crystal  symmetry  system  theory  result
triclinic Pt2Cu13(010)  P-1  10.7 Å film  DFT-r2SCAN  DOS near E_F (about ±0.2 eV) 0.362 states/eV per atom
Ag2Cu7  P-31m  (11-20) surface, 4.6 Å film  DFT-PBEsol  DOS near E_F (about ±0.2 eV) 0.389 states/eV per atom
Pt3Cu2  P-3m1  (10-10) surface, 4.7 Å film  r²SCAN+SOC  DOS near E_F (about ±0.2 eV) 0.907 states/eV per atom
Sc2Ag2Al  Cmmm  (110) surface, 8.4 Å film  DFT-r2SCAN  DOS near E_F (about ±0.2 eV) 0.861 states/eV per atom
orthorhombic CoNi(100)  Pnma  8.5 Å film  DFT-PBEsol  DOS near E_F (about ±0.2 eV) 1.217 states/eV per atom; near-E_F spin polarization -72.95 %; largest on-site spin moment 1.889 Bohr magnetons
LaPdSn2  Cmcm  (100) surface, 11.2 Å film  DFT-PBEsol  DOS near E_F (about ±0.2 eV) 0.684 states/eV per atom
monoclinic SrRhBi(010)  P2_1/m  11.3 Å film  TM  DOS near E_F (about ±0.2 eV) 0.649 states/eV per atom
Fe2PtPdNi2  P4/mmm  -  DFT-HSE06  DOS near E_F (about ±0.2 eV) 0.355 states/eV per atom; near-E_F spin polarization -40.36 %; largest on-site spin moment 3.498 Bohr magnetons
tetragonal Ca2Rh(101)  I4/mcm  11.5 Å film  TM  DOS near E_F (about ±0.2 eV) 0.637 states/eV per atom
orthorhombic CaIr2B2(010)  Fddd  6.9 Å film  rMS-RPBEl  DOS near E_F (about ±0.2 eV) 0.404 states/eV per atom
tetragonal Nb5Ga3(101)  I4/mcm  6.8 Å film  DFT-r2SCAN  DOS near E_F (about ±0.2 eV) 0.799 states/eV per atom
tetragonal Ti3Ru2(110)  P4/mmm  4.3 Å film  r²SCAN+D3(BJ)-ATM  DOS near E_F (about ±0.2 eV) 0.717 states/eV per atom